Calculated properties

ordered In0.5Ga0.5S0.5Te0.5 in P-6m2, tellurium-site phosphorus (PTe), 1 in every 8 substituted / vdW-DF2 / substitutional energy 0.82 eV
MoSi2-type AlAu2 in I4/mmm, aluminum-site gallium (GaAl), 1 in every 16 substituted / DFT (PBEsol) / substitutional energy 0.75 eV
MnAgIn2Se4 in I-42m, P substituting for Se, 1 in 16 / DFT (PBEsol) / substitutional energy 0.28 eV
In3AlPAs3 in Pmm2, Ga substituting for Al, 1 in 4 / r2SCAN meta-GGA / substitutional energy 0.47 eV
MoTaAs4 in Cm, tantalum-site zirconium (ZrTa), 1 in every 6 substituted / BEEF-vdW / substitutional energy -0.97 eV
Ga3Cu11 in Pm, gallium-site cadmium (CdGa) (site 1 of 2), 1 in every 6 substituted / HSE06 hybrid DFT / substitutional energy 0.65 eV
Rh4MgSr2As3 in C222, rhodium-site silver (AgRh) (site 2 of 3), 1 in every 12 substituted / r2SCAN+SOC (remark: doubtful: it includes the strain energy of another functional's geometry) / substitutional energy 1.43 eV
WK3O3F3 in R3, potassium-site barium (BaK) (site 2 of 3), 1 in every 12 substituted / DFT-LDA (remark: doubtful: it includes the strain energy of another functional's geometry) / substitutional energy -0.37 eV